formula; space group; method; remark; average first-shell bond length around the Sb site [Å]
Au3Ag2In2Sb3; C2/m; DFT-PBEsol; -; 3.253
AlBSb2; P3m1; DFT (r2SCAN); doubtful: the result may have an error that comes from the set-up or the analysis; 2.469
GaIn2BSb4; Pm; DFT-PBE; -; 2.644
SbGaNAs; Pm; DFT-PBE; -; 2.372